| crystal | case | functional | remark | result |
|---|---|---|---|---|
| SiO2(101) (α-cristobalite, 4.9 NH2/nm²) | band of the scissor of NH2 bonded to Hf and Si (mixed with the scissor of NH2 bonded to Si; 2 modes per cell) at the reacting site after the step N-H* + HfCl4 → N-HfCl3* + HCl, 1.6 nm² cell | r2SCAN+rVV10 | not checked against measurements; one of several forms of this termination; the product may have lower forms | infrared intensity (per cell, field normal to the surface) 11 km/mol |
| hydroxylated m-HfO2(-111) (2.3 terminal OH and 2.3 μ-OH per nm²) | band of the O-H stretch of OH bonded to two Hf (one mode per cell) at the reacting site after the step O-H* + HfCl4 → O-HfCl3* + HCl, 1.3 nm² cell | DFT (PBEsol) | not checked against measurements; the product may have lower forms; rough, from few k-points | infrared intensity (per cell, summed over both in-plane directions) 210 km/mol |
| β-Si3N4(0001) with 6.0 NH2/nm² and 6.0 NH/nm² | band of the N-H stretch of hydrogen-bonded NH2 bonded to two Si (the higher in wavenumber of 2 such; one mode per cell) at the reacting site after the step N-H* + MoCl5 → N-MoCl4* + HCl, 1.5 nm² cell | rev-vdW-DF2 | not checked against measurements; the product may have lower forms | infrared intensity (per cell, field normal to the surface) 99 km/mol |
| Si(100)-(2×1), with one H on each dimer atom | band of the umbrella of CH3 bonded to C (mixed with the wag of CH2 bonded to C and N; one mode per cell) at the reacting site after the step Si-H* + Hf(NEtMe)4 → Si-NEtMe* + HfH(NEtMe)3, 1.2 nm² cell | DFT (PBEsol) | not checked against measurements; the product may have lower forms | infrared intensity (per cell, field normal to the surface) 13 km/mol |